First-principles data

ωB97M-V/SMD//B3LYP-D4 gives the third intermediate in the aqueous cleavage of the Si-Si bond of SiH2(NH2)-SiH3 (a cluster model of silicon-rich nitride) by HF2⁻ (3 further explicit waters, etchant at 1 mol/L, associative path; at this point: with the bond broken and a new group on the center) an intrinsic atomic orbital charge on the central Si of 1.43 e and an intrinsic atomic orbital charge on the leaving Si of -0.30 e.
HISS gives S on Si's site next to S on Si's site in diamond cubic Si (Fd-3m) (net spin 1 μB at charge +1 and 0 μB at charge 0) (remark: depends on the cell's size; such values missed their lab check) a vertical emission energy if radiative (electron capture at charge +1) of 0.08 eV, a vertical photoionization energy (electron release from charge 0) of 0.11 eV, a vertical emission energy if radiative (hole capture at charge 0) of 1.31 eV and a vertical photoionization energy (hole release from charge +1) of 1.33 eV.
r2SCAN+rVV10 gives the reaction La-O + NH3 → La-NH2 + H-O of one molecule with one La-O bond in La2Si2O7 glass (saddle-point configuration, typical La–O bond 2.68 Å, attacked La with 7 O, leaving O bonded to 1 Si and 3 La, angles to the bond 88°, 102° and 105°) (remark: a learned potential made the glass; other bonds change too; a higher saddle may lie on the way) a Bader charge of the attacked La of 2.20 e, a Bader charge of the leaving O of -1.50 e, a Bader charge of the molecule's N of -1.39 e and a Bader charge of the transferred H of 0.61 e.
hybrid DFT (HSE06) gives a complex of an interstitial copper atom and a substitutional nitrogen impurity at the oxygen site in monoclinic HfO2 (charge +1, spin 1/2, on the O site with 3 Hf at a mean 2.08 Å, about C1 symmetry, nucleus: N with 1 Cu at 1.90 Å and 3 Hf at 2.09 to 2.14 Å, part of the defect, 1.9 Å from the atom with the most spin) a net p spin on the atom (in its PAW sphere) of 0.090 electrons.
DFT (r2SCAN) predicts that interstitial F in amorphous In-Ga-Zn oxide (In:Ga:Zn = 1:4:1) (charge -1, as a fluoride ion, with F bonded to Ga at 1.88 Å, In at 2.18 Å) (remark: a learned potential made the glass) has a highest harmonic wavenumber of the defect's atoms, with the host held of 459 cm-1 and a Bader charge of that F of -0.79 e.
RPBE-D3//r2SCAN+rVV10 gives aniline adsorbed on α-cristobalite SiO2(101) with 4.9 Si-H per nm² (adsorbed as the whole molecule, 0.61 per square nanometre) (remark: not checked against measurements) an adsorption energy (negative if bound) of -0.49 eV.
hybrid DFT (HSE06) gives a regular As-As bond with added 2 F near the interface of Al2O3 on As-terminated In0.5Ga0.5As(001) (in In0.5Ga0.5As, 1.2 Å from the lower As-terminated In0.5Ga0.5As(001)/Al2O3 interface (no. 2)) (remark: one site in one model) a net spin moment (charge state 0) of 0.00 μB.
DFT (r2SCAN) gives one impact of a neutral 25 eV Ar atom on initially bare TiN(100), after 2.8 exchanges per nm² of N for 3 Cl (incident along the normal, aimed at a point 0.1 Å from the highest Ti atom, on a line that passes 0.10 Å from Ti at the top and 0.09 Å from N 1.9 Å below the top, slab at 0 K, at the moment of the greatest force on the projectile) (remark: not checked against measurements; one trajectory, not a mean) a potential energy (relative to the slab at rest and the projectile far away) of 16.00 eV.
hybrid DFT (HSE06) predicts that a substitutional manganese impurity at the hafnium site in ordered Hf0.5Zr0.5O2 (Pc) (polar orthorhombic phase, Hf and Zr in alternate (001) planes, charge +1, spin 2, about C1 symmetry, nucleus: Zr with 7 O at 2.02 to 2.33 Å, 3.28 Å from the atom with the most spin) (remark: hardly checked against measurements for such a metal; a state with opposed spins is lower; the ground state is unsure; the isotropic part lacks core polarization) has an axial ⁹¹Zr hyperfine coupling b (A∥ = a + 2b) of -0.42 MHz.
r2SCAN+rVV10//rev-vdW-DF2 predicts that the surface reaction HCO* → CO* + H* over θ-CuAl2(101) (Al/Cu termination) (remark: the same calculation in rev-vdW-DF2 missed its lab check; the surface itself rearranges) has an activation barrier from the adsorbed reactant of 1.34 eV.
DFT (r2SCAN) gives an O atom (bonded to 1 Ga and 2 Zn; 2.70 Å from the defect) at an O vacancy with one H 2.3 Å away (charge -1; as H on metal; the missing O was bonded to 1 Ga and 3 Zn; the metals nearest to the vacant site are Zn at 1.3 Å, Ga at 1.5 Å, Zn at 2.0 Å, Zn at 2.4 Å and Zn at 3.5 Å) in amorphous Ga-Zn-O with Ga:Zn = 1:5 (remark: not checked against measurements; a learned potential made the glass; metals trap two of the electrons, and in HSE06 such forms are almost never as stable as charge +1; without the cell's charged background, about 0.2 eV higher per unit of positive charge; with the core hole its sign may differ) an initial-state O 1s binding-energy shift (relative to its element's mean in the defect-free film) of -0.16 eV and an initial-state O 1s binding-energy shift (relative to the same atom without the defect) of 0.02 eV.
DFT (PBEsol) predicts that the perovskite polymorph of KTaO3 (orthorhombic Amm2 film, (110) epitaxy, isotropic in-plane strain -2%, pseudocubic b ≥ a) (remark: the same calculation in PBEsol on the r2SCAN+rVV10 structure missed its lab check) has an optical permittivity along a of 5.45, an optical permittivity along b of 5.45 and an optical permittivity along c of 5.39.
r2SCAN+rVV10 gives polar orthorhombic ZrO2 (space group 29) with cation-site Be at 3.12% and compensating O vacancies on 1.56% of the O sublattice (film orientation (001), +2% biaxial strain, single quasi-random Zr31BeO63 supercell, lowest unconstrained path located for switching 32 formula units) (remark: not checked against measurements; the path passes a structure below both polar states; the saddle is unconfirmed) a switching barrier of 11.7 meV per formula unit.
DFT (r2SCAN) gives bromine trapped by the gold vacancy in AuAl2 (Fm-3m) (remark: not checked against measurements; the lowest interstitial has a host atom off its site, which may take a high barrier to reach; in the undisturbed crystal it would dissolve less, bind to vacancies much more strongly and perhaps move faster) a log10 of the vacancies per host atom needed to trap half of the Br (100 °C) of -44.3, a log10 of the vacancies per host atom needed to trap half of the Br (400 °C) of -24.7 and a log10 of the vacancies per host atom needed to trap half of the Br (800 °C) of -15.6.
r2SCAN on HSE06 geometries gives Mn on Ga's site next to a vacancy of Ga in wurtzite GaN (P63mc) (charge -3, spin 2, about Cs symmetry, nucleus: Ga with 4 N at 1.90 to 1.95 Å, 3.23 Å from the atom with the most spin) (remark: may be spin-contaminated) a quadrupole coupling eQVzz/h of ⁶⁹Ga of -11.1 MHz and a net spin on the atom (in its Voronoi cell) of 0.011 electrons.
PBEsol on r2SCAN geometries gives a single interstitial In atom in a-LaAlO3 (E_F at midgap) (remark: not checked against measurements; a learned potential made the glass) a most stable charge state of 3 e.
ωB97M-V//r2SCAN+rVV10 predicts that F2 on an isolated monolayer of WS2 (coverage 0.72 per nm², reacted: split into 2 × F (on S), 1 F-F bond opened) (remark: not checked against measurements; other products may be lower) has a reactive adsorption energy from the gas (negative if exothermic) of -1.43 eV.
B3LYP-D4/C-PCM gives the first transition state in the aqueous cleavage of the Si-O bond of Si(CH2OH)(OH)2-OSiH3 (a cluster model of a low-k film or a silane's monolayer) by acid hydrolysis with H3O⁺ (3 further explicit waters, etchant at 1 mol/L, associative path; at this point: Si-O forms and 2 H transfers) a Si-O distance (bond to the leaving group) of 1.837 Å, a magnitude of the imaginary frequency of 374 cm-1, a Si-O distance (forming bond) of 1.933 Å and an angle between the forming bond and the bond to the leaving group of 178 degrees.
RPBE at r2SCAN's lattice gives a complex of a substitutional sulfur impurity at the phosphorus site and a substitutional nitrogen impurity at the phosphorus site in GaP (Cs-symmetric defect, net charge +1) a mean distance from N to 4 Ga neighbours (for the defect's N, 64-site cell, one k-point) of 2.070 Å.
r2SCAN+rVV10 on rev-vdW-DF2 geometries predicts that an ordered monolayer of the phosphonic acid C6H2F5O3P (R-PO(OH)2 → RPO3H* + H*, R = pentafluorophenyl, H* on a surface anion) on adsorbate-free monoclinic ZrO2(-111) surface (remark: this kind of calculation missed its lab check; at one density or more, protons moved, so the layer isn't quite the equation's product) has a packing density with the lowest energy per molecule (out of 2.25 and 3.38) of 2.25 molecules/nm².
ωB97M-V/SMD//B3LYP-D4 predicts that the second transition state in the aqueous cleavage of the Ge-Ge bond of Ge(GeH3)(OH)2-GeH3 (a cluster model of germanium) by F⁻ (4 further explicit waters, etchant at 1 mol/L, associative path; at this point: Ge-Ge breaks) has a Ge-Ge Wiberg bond order (bond to the leaving group) of 0.11, an intrinsic atomic orbital charge on the central Ge of 1.35 e and an intrinsic atomic orbital charge on the leaving Ge of -0.38 e.
r2SCAN+rVV10 gives the reaction Si-N + H2 → Si-H + H-N of one molecule with one Si-N bond in amorphous hydrogenated silicon carbonitride (a-SiCN:H) containing 21 at.% hydrogen (Si46N32C26H28 model) (transition-state structure, one representative bond of initial length 1.79 Å between the attacked Si (bound to 4 N) and the departing N (bound to 3 Si, at 115° and 124° to the bond)) (remark: the glass is a bond-switching model) a Bader charge of the attacked Si of 2.95 e, a Bader charge of the leaving N of -2.13 e, a Bader charge of the molecule's attacking H of -0.49 e and a Bader charge of the transferred H of 0.32 e.
TASK on r2SCAN geometries gives bulk GaAs (F-43m) in which 3.12% of the gallium sites are occupied by hafnium (impurity density 6.9×10²⁰ cm⁻³) (regularly spaced neutral dopants, constrained to the pristine r2SCAN cell, no SO coupling) (remark: not checked against measurements) a calculated mean energy of the majority-spin impurity band in the gap (above the valence band edge) of 1.60 eV, a calculated bottom of the majority-spin impurity band in the gap (above the valence band edge) of 1.51 eV, a calculated top of the majority-spin impurity band in the gap (above the valence band edge) of 1.64 eV, a filling of the majority-spin impurity band in the gap of 71 %, a share on Hf of the majority-spin impurity band in the gap of 63 % and a share on Hf's neighbors of the majority-spin impurity band in the gap of 4 %.
r2SCAN+rVV10//rev-vdW-DF2 predicts that the reaction Rh(C2H4)2(Cp)* → Rh(cyclo[CCHCHCHCH])(C2H4)2* + H* on Rh(211) precovered with 7.9 O per nm² (lateral cell area: 1.78 nm²) (remark: the same calculation in rev-vdW-DF2 missed its lab check on clean surfaces' barriers; the barrier may be too high, as the path starts above the reactants' lowest state; the clean surface was searched harder than the layer; the slab's lower magnetic state isn't used; the clean surface's value is doubtful) has an energy of the transition state less that on the clean surface, both relative to the gas of 2.41 eV.